Computed values

With transition-state theory on r2SCAN+rVV10, we obtain for the reaction Mo(CO)6 → Mo(CO)5* + CO at a full inhibitor layer of trimethoxy(phenyl)silane (bound by SiPh(OMe)3 + H* → SiC8H11O2* + CH4O; 2.1 per nm²) on amorphous SiO2 with 4.1×10¹⁴ OH/cm² (in-plane cell area 1.45 nm², pressure of the gas 10 Pa) (remark: not checked against measurements; from a constrained structure, not a true saddle; one patch of a glass that a learned potential made; the slab has a lower form; with estimated vibrations) a lg(r_net / s⁻¹) per site, competing pathways excluded, T = 150 °C of -15.0, a lg(r_net / s⁻¹) per site, competing pathways excluded, T = 250 °C of -12.2 and a lg(r_net / s⁻¹) per site, competing pathways excluded, T = 350 °C of -10.3.